Compound; Symmetry; Case; Theory; Remark; Result
regular Si-O bond near the interface of SiO2 on the polar faces of Al0.25Ga0.75N; -; 1.6 Å into the amorphous SiO2 from interface 1, the metal face, (0001), of Al0.25Ga0.75N against SiO2, total charge 0, reaction: Si-O + H2 → Si-H + H-O; HSE06; "one path at one site in one model; may include a change elsewhere in the stack; not checked against measurements"; "initial-state energy relative to the isolated neutral site and gas-phase H2 0.05 eV; ETS − E(site⁰) − E(H2, gas) 1.24 eV; final-state energy relative to the isolated neutral site and gas-phase H2 -0.35 eV"
2H-MoS2 (space group P63/mmc) doped with 2.3×10²¹ cm⁻³ arsenic occupying 6.25% of the sulfur sites; -; periodically doped bulk layered solid, neutral dopants, cell held at the pristine r2SCAN+rVV10 size and shape, no spin-orbit interaction; HSE06 on r2SCAN+rVV10 geometries; not checked against measurements; "doping-induced shift of the lowest sublevel of the split valence band edge -0.668 eV; spectral weight carried by the lowest component of the split valence band maximum 7 %; dopant-induced energy shift of the second-lowest-lying state split from the valence-band edge 0.328 eV; second-lowest-sublevel spectral weight of the split valence band edge Ev 89 %"
low-density amorphous InGaZnO4 (5.24 g/cm³) with one O atom replaced by F; -; host O site (original neighbors: Ga 1.83 Å, Zn 1.98 Å, In 2.05 Å), Fermi level: CBM, references: 1/2 F2, 1/2 O2; DD-PBE0; "a learned potential made the glass; not checked against measurements; one site in one model; includes a lasting rearrangement of the glass"; defect formation energy E^f[X^q] for q = -1 -0.83 eV
ZrO2 in the tetragonal P42/nmc phase with 6.25% indium and 6.25% tantalum substitution on the cation sublattice; -; fully relaxed, single Zr28In2Ta2O64 SQS; r2SCAN+rVV10; this method missed its lab check; energy relative to the polar orthorhombic Pca2_1 phase 32.4 meV per formula unit
polar orthorhombic HfO2; Pca21; point defect O_i, charge +1, spin 1/2, about C1 symmetry, nucleus: O with 1 O at 1.32 Å and 3 Hf at 2.15 to 2.85 Å, part of the defect, 1.32 Å from the atom with the most spin; HSE06; "this charge is never the stable one; the electron may be partly the host's own"; "Fermi contact hyperfine coupling a_iso of ¹⁷O -31.8 MHz; ¹⁷O anisotropic hfi parameter (A∥ − a)/2 -64.9 MHz; electric quadrupole interaction constant eQV_zz/h of O-17 -14.5 MHz; ηQ 0.64; ∫(ρ↑ − ρ↓) dV over the atom's Voronoi cell 0.353 electrons; s-projected spin magnetization within the atom's PAW sphere 0.006 electrons"
Cp adsorbed on Mo(111); -; -; RPBE//rev-vdW-DF2; the same calculation in rev-vdW-DF2 missed its lab check; formation energy relative to CH4(g) and H2(g) 5.16 eV
Sb_Si substitutional defect at the coincidence-site interface of tetragonal-phase WSi2(110) and Ta-terminated WC-structured TaN(0001); -; 1 solute per 0.71 nm², 4:9 surface unit cell match, twist angle 0.2°, TaN strain 3.1% and 2.3%; PBEsol; "the same calculation in r2SCAN missed its lab check; an idealized interface, with no sites tried inside the TaN; the conductor would break within itself first"; change in ideal work of separation per segregant atom, Rice-Wang thermodynamic model, segregant on the TaN fracture surface (negative if embrittling) -2.75 eV
one layer of pseudomorphic Ni on Co(0001); -; -; RPBE; the added element's arrangement is assumed; d-band centre of top-layer Ni with respect to EF -1.55 eV
[Fe(H3SiO4)(H2O)5]2+ cation in aqueous media; -; "octahedral, sextet, ligand bound by 1 O, protonated at O ×3; ligand, in any protonation state: silicate"; B3LYP-D4/C-PCM with 12 explicit outer waters; -; "average distance between Fe and the ligand's coordinating O 1.831 Å; mean bond length ⟨Fe–Ow⟩ 2.096 Å; number of solute–outer water hydrogen bonds with the solute as donor 12; number of H-bonds accepted by the solute from the outer waters 4"
Al(dmap)(CH3) adsorbed on Cu(111); -; dmap: 1-dimethylamino-2-propoxide; rev-vdW-DF2; -; "shortest Al–Cu bond length between adsorbate and surface 2.53 Å; shortest O–Cu bond length between adsorbate and surface 2.17 Å; Al–C bond length in the adsorbate 1.99 Å; longest C-C bond length in the adsorbate 1.53 Å; Al–O bond length in the adsorbate 1.81 Å; C–O bond length in the adsorbate 1.43 Å"
gas-phase reaction Al(N(CH3)2)3 → Al(N(CH3)2)2 + N(CH3)2; -; -; r2SCAN-D4//PBE0-D3(BJ); not checked against measurements; enthalpy change for the reaction at 298 K 353.7 kJ/mol
amorphous In-Ga-Zn oxide (In:Ga:Zn = 1:3:2); -; "Ga atom (neighbours O at 1.82, 1.82 and 1.83 Å; H at 1.69 Å; nearest metal Zn at 2.97 Å; 1.69 Å from the defect) at an O vacancy holding one H (charge +1; as H on metal; the missing O was bonded to 2 In, 1 Ga and 1 Zn; nearest metals Ga at 1.7 Å, In at 2.1 Å, In at 2.6 Å, Zn at 2.6 Å and Ga at 3.7 Å)"; r2SCAN ΔSCF; "not checked against measurements; a learned potential made the glass; without the cell's charged background, about 0.2 eV higher per unit of positive charge"; Ga 2p BE shift vs. mean Ga BE of the defect-free film -0.02 eV
adsorbate-free β-Ga2O3(010); -; "surface Ga atom (bonded to 3 O, and to O of the adsorbate; 0.1 Å below the adsorbate-free surface's top heavy atom) beside reacted hexafluoroacetylacetone (enol) (split into C5HF6O2 (on Ga and O) and H (on O)), coverage 0.73 × 10¹⁴ cm⁻²"; HSE06 ΔSCF on r2SCAN+rVV10 geometries; "its lab check passed, but had no case like this; the surface is metastable, as it has a lower form; other products may be lower"; Ga 2p3/2 core-level shift with respect to the substrate line 0.32 eV
one Fe atom on free-standing monolayer 1H-MoSe2 with one Se vacancy in the upper face; -; where it lands from above, in a periodic sheet of 80 atoms; r2SCAN+rVV10; -; "ε_HOMO relative to E_vac on the atom's side -4.73 eV; ε_LUMO relative to E_vac on the atom's side -4.33 eV"
the reaction CH3CHCH2* → CH3CHCH* + H* on Si-terminated IrSi(011) (axes b < a < c); -; -; rev-vdW-DF2; not checked against measurements; reaction energy with each species adsorbed separately 0.19 eV
Cl-substituted α-quartz SiO2(0001) (2.8 O nm⁻² removed from the clean siloxane surface, 2 Cl added per O removed); -; removal of one surface atom as SiCl4(g), surface unit cell of 1.44 nm²; RPBE//r2SCAN+rVV10; "not checked against measurements; a rebuilt layer, which a real surface needn't reach; an upper bound"; ΔE_removal at the most favorable site found, with any ligands drawn from the surface -0.84 eV